Q: What does HSE06 on r2SCAN geometries give for an O atom (bonded to 1 In and 3 Zn at 1.97 to 2.10 Å) in amorphous indium gallium zinc oxide with an atomic ratio of In:Ga:Zn = 1:1:4 (defect-free, quenched sample 3) (remark: such values missed their lab check; a learned potential made the glass)?
A: The ¹⁷O quadrupolar coupling constant C_Q is -3.02 MHz.

Q: What does r2SCAN+rVV10 give for Ta_4 on fully CH3-terminated Si(111) (one CH3 on each top Si atom) (lowest form found, unreacted with the surface) (remark: this method missed its lab check; rests on an intact structure that is metastable against reacting with the surface)?
A: The per-atom energy with the bulk metal as zero is 4.09 eV, the average energy per atom needed to remove all atoms of the cluster from the surface to vacuum as free atoms is 4.22 eV and the ΔE of fission into supported clusters of size 2 and 2 is 6.95 eV.

Task: estimate the LAK ΔSCF on r2SCAN geometries result for an O atom (neighbours Ga at 1.83 Å (which has 5 O), Zn at 1.90 Å (4 O), Zn at 1.91 Å (4 O)) in InGaZnO4 (amorphous, low density, 5.53 g/cm³) (defect-free, quenched sample 7) (remark: not checked against measurements; a learned potential made the glass).
Answer: O 1s chemical shift in binding energy, referenced to the average of all O sites in the defect-free film -0.27 eV

Task: estimate the r²SCAN result for substitutional Sc on Al sites at the Al3Sc(111)/TaN(0001) interface (WC-type TaN, N-terminated) (most stable site, one antisite atom per 0.87 nm², matched at 1:4 surface cells, rotated by 0°, TaN strained by -1.6% and -1.6%) (remark: an idealized interface, with no sites tried inside the TaN).
Answer: shortest Sc-N interatomic distance around the antisite 2.10 Å, shortest Sc-Al interatomic distance around the antisite 2.87 Å, Hirshfeld atomic magnetic moment of the Sc antisite atom 0.00 μB and Voronoi polyhedron volume, Sc antisite 13.7 Å^3

Task: estimate the ωB97X-D3(BJ) result for gaseous SnH3(OMe)⁻ (doublet, anion of: trihydrido(methoxo)tin) (remark: the ion is at best metastable).
Answer: E_ZPE 1.568 eV

Q: What does binary-encounter-Bethe (BEB) theory on Hartree-Fock orbitals with an ωB97M-V threshold give for gaseous ZnH(tBu) (name: (tert-butyl)hydridozinc) (remark: not checked against measurements)?
A: The σ_ion (total, electron impact, 10 eV) is 0.259 Å², the σ_ion (total, electron impact, 12 eV) is 0.645 Å², the σ_ion (total, electron impact, 15 eV) is 1.98 Å², the σ_ion (total, electron impact, 20 eV) is 5.05 Å², the σ_ion (total, electron impact, 30 eV) is 9.55 Å² and the σ_ion (total, electron impact, 50 eV) is 13.3 Å².

Q: What does r²SCAN give for an additional O atom in a-Ti35Si22N43 (mean over cells) (remark: not checked against measurements; a site's energy may be too low, if the glass itself settled; a most stable site has a host atom moved to another place, and a lower one may have been missed; a learned potential made the glass)?
A: The zero-point correction to the solution energy at the most stable site (from triplet O2 gas) is 0.04 eV and the zero-point correction to the activation energy of diffusion is -0.03 eV.

Task: estimate the r²SCAN result for the Σ51 (117)[1-10] symmetric tilt grain boundary in fcc Ir (remark: this method missed its lab check).
Answer: interfacial energy of the grain boundary 1.728 J/m² and area-normalised excess volume 0.33 Å

Task: estimate the r2SCAN+rVV10//rev-vdW-DF2 result for SiBrCH3/TaSi2(10-12) (Si-terminated) (remark: the same calculation in rev-vdW-DF2 missed its lab check).
Answer: reaction energy of formation from gaseous CH4, SiH4, HBr and H2 -1.30 eV

Task: estimate the r2SCAN-D4//PBE0-D3(BJ) result for the gas-phase reaction Rh(C5Me5)(cod) + H2 → RhH(cod) + C5Me5H (cod: 1,5-cyclooctadiene) (remark: not checked against measurements).
Answer: heat of reaction at 298 K (ΔH, negative if exothermic) 215.9 kJ mol⁻¹

Q: What does LAK on r2SCAN geometries give for 3C-SiC (space group F-43m) doped with 1.8×10²¹ cm⁻³ Ga occupying 3.7% of the C sites (periodic array of neutral dopants, at the undoped r2SCAN lattice, no spin-orbit coupling) (remark: not checked against measurements; the valence band edge is ill-defined)?
A: The ΔE_VBM (doped − undoped, lowest sublevel, maj. spin) is -0.255 eV, the majority-spin spectral weight of the lowest VBM sublevel is 74 %, the dopant-induced shift ΔE of the second-lowest sublevel of the majority-spin valence-band edge is 1.462 eV and the majority-spin spectral weight of the second-lowest level of the split valence band edge is 21 %.

Task: estimate the HSE06 on r2SCAN+rVV10 geometries result for magnesium- and hafnium-codoped wurtzite AlN, with 12.5% and 12.5% of cation sites occupied, respectively (stress-free, one quasi-random Al36Mg6Hf6N48 cell, uniform polarization reversal through the layered hexagonal structure).
Answer: calculated E_gap (at the transition state) 2.94 eV

Q: What does ωB97M-V//r2SCAN+rVV10 give for the reaction [C4H7O2]* + HfCp(NMe2)3 → NMe2* + [C4H7O2]Hf(C5H5)(NMe2)2 (HfCp(NMe2)3 = (cyclopentadienyl)tris(dimethylamido)hafnium) at a full inhibitor layer of butanoic acid (bound by nPrCOOH + OH* → C4H7O2* + H2O; 3.4 per nm²) on a-SiO2 (4.1 OH/nm²) (1.45 nm² cell) (remark: not checked against measurements; from a constrained structure, not a true saddle; one patch of a glass that a learned potential made; the slab has a lower form)?
A: The transition-state energy relative to the separated reactants is 0.89 eV and the E_a from the adsorbed state is 1.86 eV.

Q: What does r2SCAN on HSE06 geometries give for N in an interstitial position in alpha-alumina (R-3c, #167) (charge +2, spin 1/2, about C1 symmetry, nucleus: O with 1 N at 1.37 Å and 3 Al at 1.97 to 2.15 Å, 1.37 Å from the atom with the most spin) (remark: a lower, rearranged state exists; in a test radical the isotropic part was over 25% off the all-electron value)?
A: The isotropic ¹⁷O HFCC is -16.5 MHz and the ¹⁷O dipolar hyperfine coupling T (A∥ = a_iso + 2T) is -15.0 MHz.

Q: What does rev-vdW-DF2 give for atomic Si adsorbed on Si-terminated tetragonal MoSi2(112) precovered with 14.5 O per nm² (1.24 nm² cell) (remark: the surface itself rearranges; the layer rearranges into a higher form than its reference, and a lower one may exist; the layer has a lower arrangement that the search missed; may include a further rebuilding of the surface)?
A: The shortest bond between an Si atom of the adsorbate and an Si atom of the surface is 2.32 Å and the smallest bond length between Si of the adsorbate and Mo of the surface is 2.66 Å.

Task: estimate the r2SCAN on r2SCAN+rVV10 geometries result for a surface Rh atom (bonded to 9 Rh, and to C and Al of the adsorbate; 0.2 Å above the adsorbate-free surface's top heavy atom) beside intact adsorbed AlMe2Cl on uncovered (111) face of rhodium (coverage 1.01 per nm²) (remark: partly dissociated, with a bond stretched by over 18%; at best metastable, as a reacted form is lower).
Answer: ground-state Bader charge of Rh -0.24 e and Bader charge of Rh with the core hole (hole charge included) -0.30 e

Q: What does LAK on r2SCAN geometries give for an In atom (neighbours O at 2.12, 2.13, 2.17 and 2.26 Å; nearest metal In at 3.26 Å; 1.82 Å from the defect) with the most spin in its sphere at an O vacancy (charge +1; the missing O was bonded to 2 In and 1 Ga; nearest metals In at 1.8 Å, In at 2.1 Å, Ga at 2.6 Å, Ga at 3.2 Å and Ga at 3.4 Å) in amorphous In-Ga oxide (In:Ga = 2:1) (remark: a learned potential made the glass; this form is never the stable one in HSE06)?
A: The site-projected s spin magnetisation (PAW sphere) is 0.145 electrons, the p-electron spin moment of the atom within its PAW sphere is 0.104 electrons and the on-site d spin population (PAW sphere) is -0.001 electrons.

Task: estimate the HSE result for La,Ti-codoped polar orthorhombic (Pca2_1) ZrO2 with La on 6.25% and Ti on 3.12% of the cation sites and compensating vacancies on 1.56% of the O sites (stress-free, one quasi-random Zr29La2TiO63 cell).
Answer: mean strain-clamped static permittivity, electronic plus ionic 27.1, κ along the long axis a (static, fixed strain) 22.5, b-axis static k value at fixed strain 28.3 and static dielectric tensor component ε_33 at fixed strain, with 3 along the polar axis c 30.6

Task: estimate the optB88-vdW//rev-vdW-DF2 result for the reaction CH3N(CH2)CHCH(CH3)O* → CH3CH(O)CHN(CH2)CH2* + H* on Si-terminated NiSi2(111) (remark: not checked against measurements).
Answer: reaction energy at infinite separation of the adsorbed species -0.05 eV

Q: What does ωB97M-V/SMD//B3LYP-D4 give for the second intermediate in the aqueous cleavage of the Si-O bond of SiF3-OSO2OH (a cluster model of SiO2 in sulfuric acid) by water (3 further explicit waters, in pure water, associative path; at this point: adduct)?
A: The bond order (Wiberg) of the Si–O linkage to the departing fragment is 0.45, the IAO charge on the central Si atom is 2.04 e and the partial charge on the leaving oxygen from intrinsic atomic orbital analysis is -0.94 e.

Task: estimate the transition-state theory on HSE06-D3(BJ)//r2SCAN+rVV10 result for (cyclopentadienyl)tris(dimethylamido)hafnium adsorbed on a full inhibitor layer of butylphosphonic acid (bound by BuPO3H2 + OH* → PC4H10O3* + H2O; 3.3 per nm²), less one molecule per cell, on a-HfO2 (6.7 OH/nm²) (1.19 nm² cell) (remark: not checked against measurements; one patch of a glass that a learned potential made; with estimated vibrations).
Answer: Arrhenius E_des for intact molecular desorption at 250 °C 1.20 eV, log10 k_des (k_des in s⁻¹) for desorption of the intact molecule at 150 °C 4.8, log10 k_des (k_des in s⁻¹) for desorption of the intact molecule at 250 °C 7.6 and log10 k_des (k_des in s⁻¹) for desorption of the intact molecule at 350 °C 9.4

Task: estimate the rev-vdW-DF2 result for RuI/Ru(0001) (remark: a pose with a barely broken bond is lower; some starts fell apart, so it may be short-lived).
Answer: Bader charge on the adsorbate (net) -0.20 e, Δφ on adsorption at 1.02 nm² per adsorbate -0.28 eV and highest harmonic wavenumber of the adsorbate 205 cm⁻¹

Task: estimate the r2SCAN + Boltzmann transport with a constant mean free path result for NiLuGe (Pnma, #62) (r2SCAN structure, axes b < a < c) (remark: this method missed its lab check; so anisotropic that a polycrystal's value can lie far from the mean).
Answer: apparent carrier density 1/(e·abs(⟨R_H⟩)) at 295 K 2.40 ×10²² cm⁻³ and μ_Hall/ℓ (T = 295 K, MFP ℓ in nm) 1.62 cm²/Vs

Task: estimate the r²SCAN result for a Ga dangling bond (backed by three As) with added F near the interface of Al2O3 on In0.5Ga0.5As(110) (1.1 Å into the In0.5Ga0.5As from interface 1, the upper (110) face of In0.5Ga0.5As against Al2O3) (remark: one site in one model; the site was built around H, so may be tight; a lower structure may be missing; the passivant also bonds to other atoms; not checked against measurements).
Answer: E_bind of F (isolated-atom reference, positive = stable against loss of the atom), same charge 0 with and without the atom 6.05 eV, binding energy with respect to free atomic fluorine (positive if favorable) for a Fermi level at the In0.5Ga0.5As valence band edge 5.32 eV, fluorine binding energy referenced to the isolated atom (Fermi energy at the center of the In0.5Ga0.5As bandgap, positive if favorable) 5.42 eV and E_bind(F) (isolated-atom reference, exothermic positive, E_F = E_CBM of In0.5Ga0.5As) 5.51 eV

Task: estimate the GGA-PBEsol result for H migration by the interstitial mechanism in CaF2 (Fm-3m) (path: the lowest for long-range travel, charge -1) (remark: not checked against measurements).
Answer: activation barrier for hopping 0.57 eV

Q: What does r2SCAN+rVV10 give for the reaction [C4H3S]* + Ru(tmm)(CO)3 → [C4H3S]Ru(tmm)(CO)2* + CO (Ru(tmm)(CO)3 = tricarbonyl(trimethylenemethane)ruthenium) at a full inhibitor layer of thiophene (bound by thiophene → C4H3S* + ½ H2; 3.9 per nm²) on clean TiN(100) (1.78 nm² cell)?
A: The transition-state Ru–S distance (reacting atoms) is 3.17 Å and the transition-state Ru–C distance (reacting atoms) is 2.91 Å.

Q: What does r2SCAN+rVV10 give for polar o-Hf0.5Zr0.5O2 co-doped with cation-site V (6.25%) and anion-site N (3.12%) (stress-free, one quasi-random Hf15Zr15V2O62N2 cell, single domain, axis 1 the long one and 3 along the polarization as counted from fluorite) (remark: not checked against measurements)?
A: The piezoelectric tensor element e31 is -2.55 C/m², the piezoelectric tensor element e32 is -2.01 C/m², the piezoelectric tensor element e15 is -0.45 C/m² and the piezoelectric tensor element e24 is 0.64 C/m².

Task: estimate the ωB97M-V//ωB97X-D3(BJ) result for the gas-phase DEA reaction CO2 + e⁻ → CO + O⁻ (remark: not checked against measurements).
Answer: thermodynamic threshold (T = 0 K) 3.97 eV

Q: What does scalar-relativistic LDA give for the sulfur–tellurium neutral-atom pair in isolation (lowest electronic state found, classical scattering by the repulsive part of the potential, by centre-of-mass energy) (remark: not checked against measurements)?
A: The transport cross section at 100 eV is 4.38 Å², the transport cross section at 300 eV is 2.60 Å² and the transport cross section at 1000 eV is 1.34 Å².

Task: estimate the RPBE-D3//r2SCAN+rVV10 result for EtSH adsorbed on fluorinated bixbyite Y2O3(111), with 3.1 bridging F per nm² (coverage 0.52 per nm², reacted: split into C2H5S (on Y) and H (on O), 1 S-H bond opened) (remark: not checked against measurements; other products may be lower).
Answer: reactive chemisorption energy, gas-phase reference (negative = exothermic) -1.61 eV

Q: What does PBE0-D3(BJ) give for gaseous [RuCp(CO)2]2?
A: The electric dipole moment is 0.01 D, the HOMO energy level is -5.56 eV, the calculated HOMO-LUMO separation is 4.24 eV, the ZPE correction to the electronic energy is 539.2 kJ mol⁻¹, the standard molar entropy at 298 K is 596 J/(mol K) and the harmonic wavenumber of the most intense infrared absorption is 2063 cm⁻¹.

Q: What does binary-encounter-Bethe (BEB) theory on Hartree-Fock orbitals with an ωB97M-V threshold give for gaseous MeCp (name: methylcyclopentadienyl radical) (remark: not checked against measurements; its ionization threshold is unsure)?
A: The σ_ion (total, electron impact, 8 eV) is 0.00396 Å², the σ_ion (total, electron impact, 10 eV) is 0.460 Å², the σ_ion (total, electron impact, 12 eV) is 1.05 Å², the σ_ion (total, electron impact, 15 eV) is 2.15 Å², the σ_ion (total, electron impact, 20 eV) is 4.87 Å² and the σ_ion (total, electron impact, 30 eV) is 9.08 Å².